Computed values

formula, space group, functional, remark, result
manganese iron sulfide (Mn4Fe3S7), No. 59, r2SCAN, -, largest local moment 3.87 μ_B; magnetisation μ0M 0.00 T
Mg4NiMn3O8, C222, HSE06, -, largest local moment 4.24 μ_B; magnetisation μ0M 0.00 T; energy change from FM to the most stable non-FM ordering -34 meV per magnetic atom
Mn2Ge, P63/mmc, r2SCAN, -, largest local moment 3.69 μ_B; magnetisation μ0M 0.00 T; magnitude of the spin polarization at the Fermi level 0.00 %; energy change from FM to the most stable non-FM ordering -58 meV per magnetic atom
Cr2ZrO4, I41/a, r2SCAN+U, -, largest local moment 2.83 μ_B; magnetisation μ0M 0.00 T; energy change from FM to the most stable non-FM ordering -363 meV per magnetic atom
copper oxide (Cu3O4), No. 225, SCAN, -, largest local moment 0.23 μ_B; magnetisation μ0M 0.13 T; magnitude of the spin polarization at the Fermi level 98 %; energy change from FM to the most stable non-FM ordering 9 meV per magnetic atom
manganese silicide (Mn8Si), No. 139, r2SCAN, -, largest local moment 3.46 μ_B; magnetisation μ0M 0.00 T; magnitude of the spin polarization at the Fermi level 0.00 %
TaV4Mn, F-43m, r2SCAN, -, largest local moment 3.41 μ_B; magnetisation μ0M 0.10 T; magnitude of the spin polarization at the Fermi level 70 %; energy change from FM to the most stable non-FM ordering 15 meV per magnetic atom
La2ScNiPt2C4, No. 123, r2SCAN, the magnetic order is undecided, largest local moment 0.33 μ_B; magnetisation μ0M 0.04 T; magnitude of the spin polarization at the Fermi level 18 %; energy change from FM to the most stable non-FM ordering 2 meV per magnetic atom
scandium titanium antimonide (ScTi3Sb4), No. 146, r2SCAN+rVV10, the magnetic order is undecided, largest local moment 0.21 μ_B; magnetisation μ0M 0.00 T; magnitude of the spin polarization at the Fermi level 0.00 %; energy change from FM to the most stable non-FM ordering -1 meV per magnetic atom
Fe2WO6, Cmc21, r2SCAN+U, -, largest local moment 3.68 μ_B; magnetisation μ0M 0.00 T; energy change from FM to the most stable non-FM ordering -182 meV per magnetic atom
W-Fe-Bi compound WFeBi2, No. 12, r2SCAN+rVV10, the magnetic order is undecided, largest local moment 2.99 μ_B; magnetisation μ0M 0.33 T; magnitude of the spin polarization at the Fermi level 4 %; energy change from FM to the most stable non-FM ordering 0.0 meV per magnetic atom
lead copper oxide (Pb2Cu9O8), No. 2, r2SCAN+U+rVV10, the magnetic order is undecided, largest local moment 0.61 μ_B; magnetisation μ0M 0.04 T; magnitude of the spin polarization at the Fermi level 100 %; energy change from FM to the most stable non-FM ordering -9.3 meV per magnetic atom
zinc nickel telluride (Zn3NiTe5), No. 1, r2SCAN+rVV10, -, largest local moment 0.07 μ_B; magnetisation μ0M 0.00 T; magnitude of the spin polarization at the Fermi level 0.00 %
Ti4Ta7Mn, P4/mmm, r2SCAN, the magnetic order is undecided, largest local moment 3.32 μ_B; magnetisation μ0M 0.09 T; magnitude of the spin polarization at the Fermi level 6 %; energy change from FM to the most stable non-FM ordering 0.0 meV per magnetic atom
Mn6GaSiC2, No. 225, r2SCAN, -, largest local moment 2.83 μ_B; magnetisation μ0M 0.00 T; magnitude of the spin polarization at the Fermi level 0.00 %; energy change from FM to the most stable non-FM ordering -64 meV per magnetic atom
Hf-Fe-Rh compound HfFeRh2, No. 139, r2SCAN, -, largest local moment 3.35 μ_B; magnetisation μ0M 0.76 T; magnitude of the spin polarization at the Fermi level 71 %; energy change from FM to the most stable non-FM ordering 49 meV per magnetic atom